PBEsol run on W3S4Se2, sheet, biaxially strained in plane by +4.5% finished: mean NN distance = 2.455 Å, separation of the outermost nuclei along the surface normal = 3.202 Å, distance from sulfur to the closest atom in its first coordination shell = 2.417 Å, maximum first-shell bond length around sulfur = 2.440 Å
LAK run on CdZnO2 in R-3m finished: calculated direct gap E_g,dir = 0.698 eV